Calculated properties

With ωB97M-V/SMD//B3LYP-D4, we obtain for In–O bond cleavage in InCl2(H2O)-OIn(OH)2(H2O) (a cluster model of In2O3) by H2O2 in aqueous solution with the reagent's O–O bond left intact (3 extra explicit H2O, [etchant] = 1 M, incoming ligand coordinates to the metal first) (remark: this method missed its lab check; the metal has fewer neighbors than in many solids, so may react far more easily than its film; the metal may hold too few waters; ωB97M-V's barriers on metals are below measured ones; forms with a further bridge, which can be much lower, were left out) a gas-phase electronic energy term in the Gibbs free energy barrier ΔG‡ at 25 °C of 22.1 kJ mol⁻¹, an implicit solvation contribution to the free energy barrier at 25 °C of 19.3 kJ mol⁻¹, a zero-point energy contribution to the Gibbs free energy of activation at 25 °C of -5.1 kJ mol⁻¹, a thermal enthalpy contribution to ΔG‡ at 25 °C of -2.4 kJ mol⁻¹ and a -TΔS term in the Gibbs free energy barrier at 25 °C of 3.8 kJ mol⁻¹.